The (110) surface of MoAs2 (C2/m) (9.1 Å film) was studied in WC, where its theoretical band gap Eg equals 0.00 eV. In the lab, bulk MoAs2 (C2/m) shows a band gap of 0 eV (a metal, no gap). Within MGGAC, a (11-20) slab of rhombohedral AgCrTe2 (R-3m, rhombohedral) (5.9 Å thick film) is found to have a theoretical band gap Eg of 0.00 eV. Within r2SCAN meta-GGA, a (100) slab of orthorhombic Sc3Se2S (Immm, orthorhombic) (9.4 Å thick film) is found to have a theoretical band gap Eg of 0.00 eV. Within HISS, a (10-10) slab of hexagonal IrAl2 (P-62m, hexagonal) (6.1 Å thick film) is found to have a theoretical band gap Eg of 0.00 eV. Within HSE12s, a (110) slab of tetragonal Zr2Al3 (P4/m, tetragonal) (14.0 Å thick film) is found to have a theoretical band gap Eg of 0.00 eV. Within HSE06 hybrid DFT, Hf6ZnSn2 (P-62m) is found to have a theoretical band gap Eg of 0.00 eV. tetragonal Cs2MgPbP2 (P-4m2, tetragonal) was studied in HSE06 hybrid DFT, where its theoretical band gap Eg equals 0.00 eV. Within HSE06 hybrid DFT, Sc2HfP2 (P4/mbm) is found to have a theoretical band gap Eg of 0.00 eV. Within r2SCAN meta-GGA, a (11-20) slab of hexagonal LaNiSb (P6_3/mmc, hexagonal) (4.4 Å thick film) is found to have a theoretical band gap Eg of 0.26 eV. Cd4OSe2S (Pc) was studied in HSE06 hybrid DFT, where its theoretical band gap Eg equals 1.45 eV. monoclinic AsP3Se6 (Cm, monoclinic) was studied in HSE06+D3, where its theoretical band gap Eg equals 1.03 eV. Within HISS, the (11-20) surface of Au3Ag2Sn3 (P63/mcm) (8.2 Å film) is found to have a theoretical band gap Eg of 0.00 eV. Within HSE06@PBE, a (010) slab of monoclinic SiGe2N4 (P2_1/m, monoclinic) (4.5 Å thick film) is found to have a theoretical band gap Eg of 1.73 eV. Within r2SCAN meta-GGA, a (11-20) film of Ca2Mg2Cu (about 8 Å thick (on the ordered crystal's own axes), with Sr for the outermost Ca) is found to have a theoretical band gap Eg of 0.00 eV. The (11-20) surface of CoNiCu2 (R-3m) (3.7 Å film) was studied in optB88-vdW, where its theoretical band gap Eg equals 0.00 eV. A (10-10) slab of rhombohedral ZnRhF6 (R-3, rhombohedral) (4.3 Å thick film) was studied in GGA-PBEsol, where its theoretical band gap Eg equals 0.00 eV. tetragonal NiPd3Si4 (I4mm, tetragonal) was studied in r2SCAN meta-GGA, where its theoretical band gap Eg equals 0.00 eV. Within HSE06 hybrid DFT, a (100) slab of monoclinic Pt2Pd2Ni5 (C2/m, monoclinic) (20.8 Å thick film) is found to have a theoretical band gap Eg of 0.00 eV. A (100) thin film of Tl2HSBr (ca. 12 Å thick, in the ordered crystal's own setting, outermost Tl sites occupied by In) was studied in HSEsol, where its theoretical band gap Eg equals 2.21 eV. Within HISS, the (10-10) surface of Sc3Zn4Si2 (P-62m) (11.1 Å film) is found to have a theoretical band gap Eg of 0.00 eV. Within HISS, tetragonal Ba3In2O4S2 (I4/mmm, tetragonal) is found to have a theoretical band gap Eg of 1.91 eV. tetragonal CdHg2Zn2Te5 (I-4m2, tetragonal) was studied in r2SCAN meta-GGA, where its theoretical band gap Eg equals 0.52 eV. A (101) slab of tetragonal Nb2VSi2 (P4/mbm, tetragonal) (12.4 Å thick film) was studied in HISS, where its theoretical band gap Eg equals 0.00 eV. Within GGA-PBEsol, a (100) slab of orthorhombic In3Se2 (Fdd2, orthorhombic) (12.1 Å thick film) is found to have a theoretical band gap Eg of 0.00 eV. A (10-10) thin film of Zr2NiZn3 (ca. 9 Å thick, in the ordered crystal's own setting, outermost Zn sites occupied by Ag) was studied in HSE06 hybrid DFT, where its theoretical band gap Eg equals 0.00 eV. A (11-20) slab of hexagonal Y2CuAs2 (P6_3/mmc, hexagonal) (6.1 Å thick film) was studied in SOGGA, where its theoretical band gap Eg equals 0.00 eV. rhombohedral AgGePS (R3m, rhombohedral) was studied in HSE06 hybrid DFT, where its theoretical band gap Eg equals 0.61 eV. Within r²SCAN+D3(BJ), a two-dimensional crystal of trigonal HfTi2Te6 (P-31m, trigonal) (2-layer-thick film) is found to have a theoretical band gap Eg of 0.00 eV. A (110) slab of tetragonal RbCl2F (P4/mmm, tetragonal) (14.0 Å thick film) was studied in WC, where its theoretical band gap Eg equals 2.06 eV. Within DFT-LDA, a (100) slab of monoclinic SrSnS2 (P2_1/m, monoclinic) (8.4 Å thick film) is found to have a theoretical band gap Eg of 1.14 eV. OsGe (P213) was studied in GW (G0W0 from PBEsol), where its theoretical band gap Eg equals 0.64 eV. A (11-20) film of TaWC2 (about 7 Å thick) was studied in r2SCAN meta-GGA, where its theoretical band gap Eg equals 0.00 eV.